Q: What does mBEEF give for a neutral Sb antisite on the Pd site (site 1 of 3) in Sr₂Pd₄As₃Sb [#115] (30 atoms per supercell)?
A: The DOS near EF (about ±0.4 eV) is 0.420 states/eV per atom.

Q: What does HSE06+D3(BJ) give for HfTaTi₂Se₈ [#8]?
A: The DOS near EF (about ±0.4 eV) is 0.283 states/eV per atom.

Q: What does DFT (r2SCAN) give for InAl₃N₂P₂ [#156]?
A: The DOS near EF (about ±0.4 eV) is 0.074 states/eV per atom.

Q: What does DFT (r2SCAN) give for Mg substituting for W in WAl5 [P6322] (1 in 8)?
A: The DOS near EF (about ±0.4 eV) is 0.253 states/eV per atom.